compound & case & method & remark & result \\
\hline
amorphous SiO$_{2}$ with a surface OH concentration of 4.1 × 10¹⁴ cm⁻² & etch step (*O)SiF3 + FNO(g) → *ONO + SiF4(g) (FNO breaking the last Si-O back bond; once the site has reacted with 2 HF), Si center with bond distances of 1.56, 1.57 and 1.57 Å to F and 1.60 Å to O before reaction, 1.60 Å bond cleaved, 1.45 nm² simulation cell & RPBE//r2SCAN+rVV10 & r2SCAN+rVV10 missed its lab check on barriers; a lower path may exist; one patch of a glass that a learned potential made; one site of one small amorphous model; the surface is metastable, as it has a lower form & ΔE‡ relative to the adsorbed reactants 0.43 eV; ΔE‡ measured from the separated reactants 0.43 eV; reverse energy barrier ΔE‡ relative to an intermediate -0.10 eV; overall energy barrier (largest increase from any state to a subsequent one, including desorption) 0.53 eV \\
Si(111), with one H on each top Si atom & etch step (*Si)3SiH + H2O(g) + H2O(g) → (*Si)2SiH(OH) + *SiH + H2O(g) (H2O breaking the Si-Si back bond, with a second H2O as the proton's relay), 1.15 nm² cell & RPBE//r2SCAN+rVV10 & r2SCAN+rVV10 missed its lab check on barriers & intrinsic barrier from the adsorbed state 2.65 eV; energy of the TS referenced to the separated reactants 2.67 eV; reverse activation energy from the adsorbed products 2.15 eV \\